Calculated properties

Crystal	Space group	Case	Functional	Lattice constant a [Å]	Lattice constant b [Å]	Lattice constant c [Å]	Density [g/cm³]	Mean distance to the nearest neighbour [Å]	Shortest distance from Te to its first shell of neighbours [Å]
WMo3S3Te5	Pm	at 2 GPa	rev-vdW-DF2	5.786	3.366	13.53	7.603	2.535	2.706